Simulation summary

Compound & Case & Theory & Remark & Result \\
\hline
gaseous Al(iBu) & name: isobutylaluminium & binary-encounter-Bethe (BEB) theory on G0W0 levels//ωB97X-D3(BJ) & not checked against measurements & 8 eV total electron ionisation (EI) cross-section 0.175 Å²; 10 eV total electron ionisation (EI) cross-section 0.932 Å²; 12 eV total electron ionisation (EI) cross-section 1.67 Å²; 15 eV total electron ionisation (EI) cross-section 3.69 Å²; 20 eV total electron ionisation (EI) cross-section 7.41 Å²; 30 eV total electron ionisation (EI) cross-section 12.3 Å² \\
gaseous Ti(OEt)3 & name: triethoxotitanium & binary-encounter-Bethe (BEB) theory on G0W0 levels//ωB97X-D3(BJ) & not checked against measurements & 8 eV total electron ionisation (EI) cross-section 0.0707 Å²; 10 eV total electron ionisation (EI) cross-section 0.236 Å²; 12 eV total electron ionisation (EI) cross-section 1.21 Å²; 15 eV total electron ionisation (EI) cross-section 3.69 Å²; 20 eV total electron ionisation (EI) cross-section 9.51 Å²; 30 eV total electron ionisation (EI) cross-section 18.1 Å² \\
gaseous CoH(chd) & name: (1,3-cyclohexadiene)hydridocobalt & binary-encounter-Bethe (BEB) theory on G0W0 levels//ωB97X-D3(BJ) & not checked against measurements & 8 eV total electron ionisation (EI) cross-section 0.0438 Å²; 10 eV total electron ionisation (EI) cross-section 0.614 Å²; 12 eV total electron ionisation (EI) cross-section 1.51 Å²; 15 eV total electron ionisation (EI) cross-section 3.48 Å²; 20 eV total electron ionisation (EI) cross-section 7.36 Å²; 30 eV total electron ionisation (EI) cross-section 13.2 Å² \\
gaseous Co(NH2)(chd) & name: amido(1,3-cyclohexadiene)cobalt & binary-encounter-Bethe (BEB) theory on G0W0 levels//ωB97X-D3(BJ) & not checked against measurements; a ground state's spin is unsure & 8 eV total electron ionisation (EI) cross-section 0.159 Å²; 10 eV total electron ionisation (EI) cross-section 0.927 Å²; 12 eV total electron ionisation (EI) cross-section 1.92 Å²; 15 eV total electron ionisation (EI) cross-section 4.14 Å²; 20 eV total electron ionisation (EI) cross-section 8.53 Å²; 30 eV total electron ionisation (EI) cross-section 15.1 Å² \\
gaseous Mo(MeCp) & name: (methylcyclopentadienyl)molybdenum & binary-encounter-Bethe (BEB) theory on G0W0 levels//ωB97X-D3(BJ) & not checked against measurements & 8 eV total electron ionisation (EI) cross-section 0.766 Å²; 10 eV total electron ionisation (EI) cross-section 2.37 Å²; 12 eV total electron ionisation (EI) cross-section 4.10 Å²; 15 eV total electron ionisation (EI) cross-section 7.00 Å²; 20 eV total electron ionisation (EI) cross-section 11.8 Å²; 30 eV total electron ionisation (EI) cross-section 18.1 Å² \\
gaseous HfOI & name: iodooxohafnium & binary-encounter-Bethe (BEB) theory on G0W0 levels//ωB97X-D3(BJ) & not checked against measurements & 8 eV total electron ionisation (EI) cross-section 0.0477 Å²; 10 eV total electron ionisation (EI) cross-section 0.411 Å²; 12 eV total electron ionisation (EI) cross-section 1.60 Å²; 15 eV total electron ionisation (EI) cross-section 3.97 Å²; 20 eV total electron ionisation (EI) cross-section 6.87 Å²; 30 eV total electron ionisation (EI) cross-section 10.1 Å² \\
gaseous MoOCl(NEt2) & name: chloro(diethylamido)oxomolybdenum & binary-encounter-Bethe (BEB) theory on G0W0 levels//ωB97X-D3(BJ) & not checked against measurements; a ground state's spin is unsure & 8 eV total electron ionisation (EI) cross-section 0.00185 Å²; 10 eV total electron ionisation (EI) cross-section 0.362 Å²; 12 eV total electron ionisation (EI) cross-section 1.12 Å²; 15 eV total electron ionisation (EI) cross-section 3.69 Å²; 20 eV total electron ionisation (EI) cross-section 9.02 Å²; 30 eV total electron ionisation (EI) cross-section 16.6 Å² \\
gaseous Hf(NMe2)3(OEt) & name: tris(dimethylamido)(ethoxo)hafnium & binary-encounter-Bethe (BEB) theory on G0W0 levels//ωB97X-D3(BJ) & not checked against measurements & 8 eV total electron ionisation (EI) cross-section 0.000894 Å²; 10 eV total electron ionisation (EI) cross-section 1.07 Å²; 12 eV total electron ionisation (EI) cross-section 2.76 Å²; 15 eV total electron ionisation (EI) cross-section 6.50 Å²; 20 eV total electron ionisation (EI) cross-section 15.1 Å²; 30 eV total electron ionisation (EI) cross-section 27.4 Å² \\
gaseous AlH(NHtBu) & name: (tert-butylamido)hydridoaluminium & binary-encounter-Bethe (BEB) theory on G0W0 levels//ωB97X-D3(BJ) & not checked against measurements & 8 eV total electron ionisation (EI) cross-section 0.0526 Å²; 10 eV total electron ionisation (EI) cross-section 0.596 Å²; 12 eV total electron ionisation (EI) cross-section 1.33 Å²; 15 eV total electron ionisation (EI) cross-section 3.36 Å²; 20 eV total electron ionisation (EI) cross-section 7.57 Å²; 30 eV total electron ionisation (EI) cross-section 13.3 Å² \\
gaseous Al(OH)(Me-amd)2 & name: bis(N,N'-dimethylacetamidinato)(hydroxo)aluminium & binary-encounter-Bethe (BEB) theory on Hartree-Fock orbitals with an ωB97M-V threshold & not checked against measurements & 8 eV total electron ionisation (EI) cross-section 0.219 Å²; 10 eV total electron ionisation (EI) cross-section 1.08 Å²; 12 eV total electron ionisation (EI) cross-section 2.02 Å²; 15 eV total electron ionisation (EI) cross-section 4.48 Å²; 20 eV total electron ionisation (EI) cross-section 11.0 Å²; 30 eV total electron ionisation (EI) cross-section 21.3 Å² \\
gaseous V(OiPr)3 & name: triisopropoxovanadium & binary-encounter-Bethe (BEB) theory on G0W0 levels//ωB97X-D3(BJ) & not checked against measurements & 8 eV total electron ionisation (EI) cross-section 0.0193 Å²; 10 eV total electron ionisation (EI) cross-section 0.253 Å²; 12 eV total electron ionisation (EI) cross-section 1.29 Å²; 15 eV total electron ionisation (EI) cross-section 4.49 Å²; 20 eV total electron ionisation (EI) cross-section 12.3 Å²; 30 eV total electron ionisation (EI) cross-section 23.8 Å² \\
gaseous Cu(acac)(NCMe) & name: (acetonitrile)(acetylacetonato)copper & binary-encounter-Bethe (BEB) theory on Hartree-Fock orbitals with an ωB97M-V threshold & not checked against measurements; its ionization threshold is unsure & 8 eV total electron ionisation (EI) cross-section 0.122 Å²; 10 eV total electron ionisation (EI) cross-section 0.730 Å²; 12 eV total electron ionisation (EI) cross-section 1.38 Å² \\